Simulation summary

formula; symmetry; case; theory; remark; result
Ca2Ni; Pnma, orthorhombic; -; MACE-MPA-0 (machine-learned potential); -; lowest Γ-point phonon frequency excluding acoustic modes (imaginary reported as negative) 27.99 1/cm
Sc5SiTe4; I4/m, tetragonal; -; r2SCAN+D3(BJ)-ATM; doubtful: it includes the strain energy of another functional's geometry; ΔEf -1.28 eV/atom
Ca2LaTaO6; R-3, rhombohedral; neutral La on the Ca site, supercell size: 30 atoms; optB88-vdW; -; "total spin moment per cell 1 μB; highest spin moment of any atom 0.490 μB"
W2Mo2SSe7; P3m1, trigonal; neutral Mo vacancy (next to 6 Se), relative to the pure elements, supercell of 36 atoms; r2SCAN+D3(BJ); -; formation energy E_f 5.70 eV
VFe2Pt2; C2/m, monoclinic; -; GGA-PBEsol; doubtful; "vL (polycrystal) 4.946 km/s; shear sound speed (polycrystalline) 2.574 km/s; Debye characteristic temperature from elastic data 363.3 K"
L12 TiAl3; Pm-3m; (111) surface, 9.1 Å film; EAM (force field); -; specific surface energy 0.92 J m-2
VNCl4; P-1, triclinic; neutral Cl on the N site, relative to the pure elements, supercell of 36 atoms; r2SCAN+rVV10; -; formation energy E_f -1.08 eV
Ba2GaTe4; P2_1/m, monoclinic; neutral Te vacancy (site 3 of 3), relative to the pure elements, supercell of 28 atoms; GGA-PBEsol; doubtful; formation energy E_f 1.04 eV
langasite-type Ba3Ga3Si2NbO14; -; H-for-O substitution (site 1 of 3), 3.57% H-doped; r2SCAN+D3(BJ); doubtful: a missing or small moment may come from starting with too little spin, or none; "calculated largest Eg near the Fermi energy 4.230 eV; calculated E_LUMO − E_HOMO 0.000 eV"
(11-20)-oriented Sc2Te3 surface; R-3, rhombohedral; slab thickness = 10.6 Å; GGA-PBEsol; -; IP 5.36 eV
Ca3Pt4Zn7; P-1, triclinic; Cd-for-Ca substitution (18-fold site), substitution level 1/6; r²SCAN; -; substitution energy E_sub 1.80 eV
Pd4Ni2Ge2Si; Amm2; (010) surface, 21.7 Å film; GGA-PBEsol; -; specific surface energy 1.80 J m-2